Calculated properties

Formula  Symmetry  System  Functional  Remark  Result
monoclinic Ni₂IrTe₄  C2/m  193Ir Mössbauer parameters  r²SCAN  -  quadrupole splitting ΔEQ of Ir -0.70 mm/s; principal EFG component Vzz at the Ir site -4.51 ×10²¹ V/m²; quadrupole asymmetry parameter for iridium 0.25
orthorhombic TaCo  Pnma  -  r2SCAN + spin-orbit coupling  -  orbital moment μL of Ta for b-axis magnetisation 0.005 Bohr magnetons
Mn3GeS7  P1  -  r²SCAN  -  Néel temperature 89 K; mean-field ordering temperature 238 K; ΘCW -154 K; magnon bandwidth 40 meV; maximum magnon velocity 8.4 km s⁻¹; slowest magnon speed 4.1 km s⁻¹
tetragonal WFe₁₄Al  P4/mmm  -  r²SCAN  -  elastic shear modulus 60.3 GPa; elastic modulus (E) 162 GPa
4H-SiC/a-Ti₀.₈Be₀.₂O₁.₈ interface  -  -  r²SCAN  a learned potential made the glass  gate insulator density ρ_ins 3.215 g/cm³; ε_inf (insulator) 4.432
tetragonal Ba₃Cu₂O₄F₂  I4/mmm  -  r²SCAN  -  vibrational Helmholtz free energy at 298 K -1 meV atom⁻¹
ScCuAu2  Pmmn  -  r²SCAN  -  principal EFG component Vzz at the Au site 4.38 ×10²¹ V/m²; quadrupole asymmetry parameter for gold 0.08; abs(CQ) for Au 57.9 MHz; highest zero-field quadrupole resonance frequency of the Au nuclei 29.0 MHz
tetragonal Ca₅Ge₂Sb  I4/mcm  -  r²SCAN  -  ⟨q_Bader⟩(Ca) 1.31 e; ⟨q_Bader⟩(Ge) -1.97 e; ⟨q_Bader⟩(Sb) -2.27 e
rhombohedral BaLa₂Rh  R3m  -  r²SCAN  -  formation energy per atom -0.44 eV/atom
gallium arsenide–GaSb₀.₃₁₂₅P₀.₆₈₇₅ heterointerface, coherently strained to (001)-oriented GaAs  -  -  HSE06 + spin-orbit coupling  the electron barrier from the first layer into the second and hole barrier from the first layer into the second missed their lab checks  conduction band offset ΔEc (positive if lower in GaAs) 0.371 eV
monoclinic Ag₂CO₃  -  chlorine replacing oxygen (Cl_O), position 2e, fractional coordinates 0.97, 0.25, 0.96, with the crystal's decomposition phases as atomic reservoirs  r2SCAN with HSE06 band edges  further charges may be stable  defect formation energy ΔHD,q (q = +1, EF = EV) 1.34 eV
tetragonal Ag₃InGa₂Se₆  I4̄  -  HSE06 + spin-orbit coupling  -  thermoelectric power of the undoped crystal at 600 K -758 μV/K